Simulation summary

[DFT (PBEsol)] SiO2(101) (α-cristobalite, 4.9 single silanols/nm²), band of the O-H stretch of weakly hydrogen-bonded OH bonded to Si (the lower in wavenumber of 2 such; one mode per cell) at the reacting site before the step Al-O-H* + HfCl4 → Al-O-HfCl3* + HCl (earlier: AlMe3 monomer binds at O-H and loses Me as CH4, then H2O replaces the grafted group's Me with OH, releasing CH4 (twice)), in-plane cell area of 1.6 nm² (remark: such values missed their lab check in r2SCAN+rVV10): harmonic wavenumber = 3492 cm-1